Calculated properties

According to HSE06, the (100) face of Nb₇Ti in I4/mmm (6.9 Å thick film) (remark: doubtful: it includes the strain energy of another functional's geometry) has a γ_surf of 2.21 J/m². According to HSEsol, the (001) face of Ni₂Mn in I4₁/amd (5.4 Å thick film) (remark: doubtful: it includes the strain energy of another functional's geometry) has a γ_surf of 1.71 J/m². According to r2SCAN, the (100) surface of IrIn in C2/m (12.0 Å film) has a γ_surf of 1.57 J/m². According to r2SCAN+SOC, the (001) face of WTi₄ in P2₁/m (6.9 Å thick film) (remark: doubtful: it includes the strain energy of another functional's geometry) has a γ_surf of 2.04 J/m². According to HSE06, the (112̄0) face of CdKSbCl₆ in P312 (10.3 Å thick film) has a γ_surf of 0.11 J/m². At the HSE12s level, the (010) face of Pd₅PtGeSi₂ in Amm2 (5.6 Å thick film) (remark: doubtful: it includes the strain energy of another functional's geometry) shows a γ_surf of 1.46 J/m². According to HSE06, the (100) surface of Hg2ZnTe3 in I-4m2 (4.5 Å film) has a γ_surf of 0.12 J/m². At the PBEsol level, the (101) face of AuRu₂Sc₃ in P4/mmm (12.3 Å thick film) shows a γ_surf of 2.17 J/m².